Computed values

* magnesium aluminum oxide spinel in Fd-3m, No. 227: an optimally tuned hybrid (PBE-based) computed E_g^dir − E_g (optimally tuned hybrid) 0.01 eV, tuned amount of Fock exchange in the short range 36.0 %, position variance ⟨r²⟩ − ⟨r⟩² of the tuning Wannier function 0.85 Å²
* ZnGeO3 in C2/c, (100) surface: r2SCAN specific surface energy 1.18 J/m2
* Ra3MgAu5 in Pmmn, No. 59: r2SCAN bulk modulus B 41 GPa
* Mg9NiAg6 in Pm-3m, (110) surface: r2SCAN (remark: on the Mg5NiAg2 side of (110), nearest to Ni) r2SCAN H2(g) dissociative chemisorption barrier 0.13 eV, transition-state energy E_TS for dissociative adsorption of H2 (r²SCAN) 0.13 eV
* Hf3Cu3Sn3Sb in R3c: r²SCAN+rVV10 formation energy per atom -0.25 eV/atom
* BaZr8Te9 in P-6m2, No. 187: r2SCAN (remark: the magnetic order is undecided) net magnetic moment μ 0.01 μB per atom
* Ir2TaO6 (100) in P42/mnm, No. 136: r2SCAN workfunction 5.94 eV
* TiWN2 in P63/mmc: r2SCAN formation energy per atom -1.09 eV/atom
* BaGa2Te4 in Cccm, No. 66: r²SCAN+rVV10 bulk modulus B 25 GPa
* Li2GeSe3 in Cmc21, No. 36: the study of doping limits (r²SCAN, against HSE06's band edges) p-type dopability limit above the valence band edge 0.81 eV, n-type doping limit below the conduction band minimum 0.59 eV, lesser of the p-type doping limit above E_V and the n-type doping limit below E_C 0.59 eV
* CuZn10Ga3Al4TaV5N24 in P1: r2SCAN net magnetic moment μ 0.00 μB per atom
* GaAlAs2 in Pna21, No. 33: r²SCAN+rVV10 net magnetic moment μ 0.00 μB per atom
* WC-type vanadium mononitride in P-6m2, No. 187: r2SCAN formation energy per atom -1.36 eV/atom; vs experiment: VN (Fm-3m): formation enthalpy -220 kJ/mol, or -1.14 eV/atom
* HgIn4Se3 in Pmn21, No. 31, H interstitial defect: the study of a defect (r²SCAN+rVV10, against HSE06's band edges) defect formation energy for a midgap Fermi level, minimized over the allowed atomic chemical potentials 1.07 eV
* Sn4SF6 in R3: optB86b-vdW net magnetic moment μ 0.00 μB per atom
* Li2P2Se6 in C2/m, (001) surface: r²SCAN+rVV10 E_vac − E_VBM 6.05 eV
* tin(II) selenide (SnSe) in Imm2, No. 44: r²SCAN+rVV10 (remark: with spin-orbit coupling) energy above the convex hull of competing phases 41 meV/atom
* MnNi2ZnN in P4/mmm, No. 123: r2SCAN cell volume per atom 11.0 Å³/atom
* Ba2CuSi3 (10-11) in P6/mmm, No. 191: r²SCAN+rVV10 specific surface energy 1.07 J/m2
* Sr3YAlNb4SiO14 in P21, No. 4: HSE06 computed smallest valence-to-conduction band separation at the same k-point 2.47 eV
* Sr3C14O3 in P21, No. 4: r²SCAN+rVV10 cell volume per atom 11.4 Å³/atom
* TlInUS3 in Cmcm, No. 63: r²SCAN+rVV10 mass density 6.54 g/cm^3, energy above the convex hull of competing phases 121 meV/atom, E_coh 4.41 eV/atom
* NaSnP in P21/c, No. 14: r²SCAN+rVV10 mass density 3.75 g/cm^3, E_coh 3.01 eV/atom
* HgMnO3 in P-1: r²SCAN+U largest atom-resolved magnetic moment 2.61 Bohr magnetons, magnetization 0.00 T, energetic preference for ferromagnetism over the lowest-lying alternative ordering -9 meV per magnetic atom
* Ca2ZnSb2 in I-42d, No. 122: r²SCAN+rVV10 mass density 4.66 g/cm^3, energy above the convex hull of competing phases -13 meV/atom, E_coh 3.30 eV/atom
* Na2Sc5AlSn2O2 in I4/mmm, No. 139: r2SCAN computed electronic band gap 0.00 eV
* AgHg2GaS4 in I-42m: r2SCAN E_b (hydrogenic donor) 4.1 meV, effective Bohr radius of a hydrogenic donor 101.1 Å, static dielectric constant for point-charge screening 17.5
* Nb4C3Sb2 in R-3m, (0001) surface: r²SCAN+rVV10 workfunction 4.49 eV
* Ti2MnCu2Zn2 in I4/mmm, No. 139: r2SCAN (remark: the magnetic order is undecided) largest atom-resolved magnetic moment 0.22 Bohr magnetons, magnetization 0.00 T, absolute value of the spin polarization at E_F 0.00 %, energetic preference for ferromagnetism over the lowest-lying alternative ordering 0.0 meV per magnetic atom
* Nb7VO20 in Immm, No. 71: a learned potential, on slabs that it relaxed and DFT didn't mean surface energy γ of the equilibrium morphology (slabs relaxed by ML force field, not by DFT) 0.86 J/m2, area fraction of the dominant facet family in the Wulff shape (MLIP-relaxed slabs, no DFT relaxation) 70 %, Wulff shape flatness (MLIP-relaxed slabs, no DFT relaxation) 1.03, elongation of the Wulff construction from slabs optimized with a machine learning interatomic potential but not with DFT 1.56, equilibrium morphology sphericity (slabs optimised by ML potential, not by DFT) 0.84
* Ta13VB4C12 in P-3m1: r2SCAN mass density 13.56 g/cm^3, energy above the convex hull of competing phases 19 meV/atom, E_coh 8.16 eV/atom, DOS(E_F) 0.33 per eV per atom
* Mg4B6O13 in I-43m, No. 217: a calculation of effective masses (r²SCAN on HSE06's structure, without spin-orbit coupling) splitting between the top two valence bands at the VBM 0.23 eV